First-principles data

crystal; symmetry; case; method; result
cubic Ta; Im3̄m, cubic; under biaxial strain of +2% in the (001) plane, other dimensions fixed; CHGNet 0.3.0 (machine-learned potential); "elastic strain energy 17.67 meV/atom; average of the two in-plane principal stresses (tension taken as positive) 7.582 GPa"
monoclinic Ca₂SiO₄; P2₁/c, monoclinic; uniaxial strain ε = -3% along [100]; MACE-MPA-0+D3(BJ) (machine-learned potential); "elastic strain energy 4.317 meV/atom; stress along the uniaxial loading direction (positive for tension) -3.306 GPa"